Crystal & Symmetry & Functional & Result \\
\hline
Al$_3$WZr$_2$ & R$\bar{3}$m, no. 166 & r2SCAN meta-GGA & 450 nm reflectance 49 %; 550 nm reflectance 48 %; 633 nm reflectance 53 %; 650 nm reflectance 53 % \\
SnRaK$_2$Po$_4$ & I$\bar{4}$2m, no. 121 & r²SCAN+rVV10 shifted to the HSE06 gap & long-wavelength refractive index 2.80; high-frequency dielectric constant 7.86; refractive index at a wavelength of 589 nm 4.27; optical anisotropy Δn in the long-wavelength limit 0.029; optical birefringence at 589 nm 0.632; E$_{onset}$ (direct absorption, α = 1/μm) 1.66 eV \\